DFT results

Crystal  Space group  System  Theory  Remark  Result
bare Si(100)-p(2×2) with buckled dimers  -  reaction SiH3(NiPr2) → SiH3* + NiPr2* (dissociative adsorption), 1.18 nm² surface cell  transition-state theory on r²SCAN+rVV10  this method missed its lab check on barriers; the path was followed in a higher electronic state  base-10 logarithm of the forward reaction rate constant (s⁻¹) from the adsorbed complex at 100 °C 8.8; base-10 logarithm of the forward reaction rate constant (s⁻¹) from the adsorbed complex at 200 °C 9.6; base-10 logarithm of the forward reaction rate constant (s⁻¹) from the adsorbed complex at 300 °C 10.1; base-10 logarithm of the forward reaction rate constant (s⁻¹) from the adsorbed complex at 400 °C 10.4
(110) face of In0.5Ga0.5As with no preadsorbed species  -  etch step *AsH2 + *AsH → *As + AsH3(g) (AsH3 forming from AsH2 and a neighbouring AsH; once the site has reacted with 3 HCl), 1.46 nm² supercell  r²SCAN+rVV10  the alloy is an ordered stand-in; the saddle covers only a later part of the step  As-H distance at the transition state (a bond that the reaction forms) 1.89 Å; scissile As–H bond length in the transition structure 1.79 Å; scissile As–Ga bond length in the transition structure 2.57 Å; scissile As–In bond length in the transition structure 3.50 Å; lower-bound value of the transition structure's imaginary frequency 766 1/cm
MgZn3Se4  P-43m  interstitial P, an ordered alloy  HSE06  a lower state may be missing; the guest may have taken a host atom's site; the host's gap may be too narrow; this method missed its lab check  (+3/+1) charge transition level above the VBM 0.31 eV; (+3/+1) charge transition level below the CBM 2.33 eV
tin interstitial in amorphous La2O3  -  charge q = +3, E_F − E_VBM = E_g/2, mean of the per-cell minimum-energy sites  r2SCAN  not checked against measurements; a learned potential made the glass; an electronic state is unsure; the glass settled further in some cells  solution energy relative to bulk Sn 0.61 eV; solution energy relative to an isolated Sn atom -2.52 eV
TiTaN2  #141  Re_Ta, atomically ordered alloy  optB86b-vdW on r²SCAN geometries  not checked against measurements  heat of solution of rhenium (references: bulk Re and bulk Ta) 3.43 eV
cubic gallium monophosphide  -  Nb_Ga, charge +1, spin 1/2, about D2d symmetry, nucleus: P with 4 Ga at 2.35 to 2.36 Å, 4.55 Å from the atom with the most spin, mean of 4 alike  DD-PBE0 on HSE06 geometries  -  site spin magnetisation (Voronoi-cell integration) 0.003 electrons
gas-phase dissociative ionization e⁻ + PdCl2(cod) → PdCl(cod) + Cl⁺ + 2 e⁻  -  cod: 1,5-cyclooctadiene  B2GP-PLYP-D3(BJ)//ωB97X-D3(BJ)  not checked against measurements  thermodynamic threshold energy at 0 K 15.91 eV
the reaction H2O* + F* → HF* + OH* on Ir(100)  -  -  optB88-vdW//rev-vdW-DF2  the same calculation in rev-vdW-DF2 missed its lab check; a lower minimum lies just before the saddle; the top lies below the separated reactants or products  E_act vs. separately adsorbed reactants -0.14 eV
NaCl-type ZnO with 8.33% Li and 8.33% Sc substitution on the cation sublattice  -  0 GPa, Zn40Li4Sc4O48 quasirandom supercell, single configuration  HSE06 on r²SCAN+rVV10 geometries  this method missed its lab check  theoretical energy band gap (counting any defect levels) 3.27 eV
a-In-Zn-O (cation ratio In:Zn = 2:1)  -  In atom (bonded to 5 O; 3.06 Å from the defect) at interstitial H (charge -1; as a hydroxyl; nearest metals Zn at 2.4 Å, Zn at 2.5 Å, In at 2.7 Å, In at 2.8 Å and In at 3.0 Å)  r2SCAN  such values missed their lab check, which had only other elements; a learned potential made the glass; metals trap two of the electrons, and in HSE06 such forms are almost never as stable as charge +1; includes a lasting rearrangement of the glass  ¹¹⁵In quadrupole coupling C_Q (eQV_zz/h) 281 MHz; quadrupole asymmetry parameter η 0.72
rutile SnO2  P42/mnm  Ca on Sn's site, charge -1, spin 1/2, about Cs symmetry, nucleus: Sn with 6 O at 1.99 to 2.12 Å, 2.12 Å from the atom with the most spin  r²SCAN on HSE06 geometries  the isotropic part lacks core polarization  Fermi contact term of the ¹¹⁹Sn hyperfine interaction 148 MHz; ¹¹⁹Sn dipolar hyperfine coupling T (A∥ = a_iso + 2T) 4.73 MHz
β-gallium sesquioxide  -  Mg_Ga–Si_Ga, charge +1, spin 1/2, on the Ga site with 4 O at a mean 1.84 Å and the Ga site with 6 O at a mean 2.00 Å, about C1 symmetry, nucleus: Ga with 4 O at 1.82 to 1.86 Å, 3.27 Å from the atom with the most spin  DD-PBE0 on HSE06 geometries  the isotropic part lacks core polarization  A_iso(⁶⁹Ga) -4.26 MHz; b(⁶⁹Ga) (axial hf term, A∥ = a + 2b) 0.40 MHz
Zn-doped m-Hf0.5Zr0.5O2 (P21/c), 3.12 cat% Zn, with 1.56% compensating O vacancies  -  +2% biaxial strain relative to the polar phase's (111) plane, lowest-energy orientation for this phase, one Zr16Hf15ZnO63 SQS cell  r²SCAN+rVV10  not checked against measurements  smallest of the three pseudocubic lattice parameters 4.961 Å; intermediate pseudocubic lattice parameter 5.113 Å; length of the longest pseudocubic cell edge 5.318 Å
an O dangling bond (backed by one Hf) near the interface of amorphous HfO2 on monolayer WSe2  -  1.3 Å into the amorphous HfO2 from interface 1, Fermi level at the VBM of monolayer WSe2, against H2 molecules  HSE06+D3(BJ)  one site in one model; includes a wider rearrangement of the stack; not checked against measurements  formation energy starting from the H-saturated site, charge state q = +1 2.81 eV
complexation equilibrium [Cu(H2O)6]²⁺ + C8H4O4²⁻ ⇌ [Cu(C8H4O4)(H2O)5] + H2O in water  -  ligand, in any protonation state: phthalate  LC-ωPBE-D3(BJ)/SMD//B3LYP-D4 with no outer waters  the same calculation in ωB97M-V/SMD missed its lab check; the method's mean absolute error on like measurements is 10.4 log units  log10 of the stability constant at 25 °C 13.6
cubic SrTiO3 (Pm-3m) with Ce on 12.5% of the Ti sites (2.1×10²¹ cm⁻³)  -  periodic array of neutral dopants, at the undoped r2SCAN lattice, no spin-orbit coupling  LAK on r²SCAN geometries  the same calculation in HSE06 missed its lab check; forms that distort the whole host were lower; other states lie between the host-like edges  theoretical bandgap shift upon doping, measured between the host-like band edges 0.168 eV